With DFT (PBEsol), we obtain for In<sub>4</sub>AsBi<sub>3</sub> [R3m, no. 160] a near-Fermi-level density of states (DOS, window half-width ≈ 0.2 eV) of 0.114 states/eV per atom, a modulus of rigidity (Hill average) of 15.49 GPa, a polycrystalline Young's modulus (Hill) of 41.04 GPa, a C11 of 62.05 GPa, a C12 of 29.18 GPa and a C13 of 25.13 GPa.
Calculations on NaCsTa<sub>2</sub>S<sub>4</sub> [P-3m1, no. 164] with DFT (r2SCAN) yield a calculated bandgap of 0.00 eV.
Calculations on V<sub>2</sub>NbCN<sub>2</sub> [Imm2, no. 44] with hybrid DFT (HSE06) yield a near-Fermi-level density of states (DOS, window half-width ≈ 0.4 eV) of 0.169 states/eV per atom.
Calculations on Ta<sub>2</sub>Co [I4/mcm, no. 140] with MS-PBEl yield a near-Fermi-level density of states (DOS, window half-width ≈ 0.2 eV) of 0.858 states/eV per atom.
Calculations on Nb2W2TiC5 [P3m1] with DFT (PBEsol) yield an incompressibility of 315 GPa.
Calculations on CuAgS<sub>4</sub>O<sub>10</sub> [P-1, no. 2] with MACE-MPA-0+D3(BJ) (machine-learned potential) yield an incompressibility of 22 GPa.
With MS1, we obtain for Y<sub>4</sub>In<sub>3</sub>GaSe<sub>2</sub> [Pm, no. 6] (remark: doubtful: it includes the strain energy of another functional's geometry) a formation energy of -1.06 eV/atom.
Calculations on NaRuF6 [R-3] (+1% biaxial strain in the (0001) plane, other dimensions held) with r²SCANh yield a net spin moment of 0.38 μB per atom.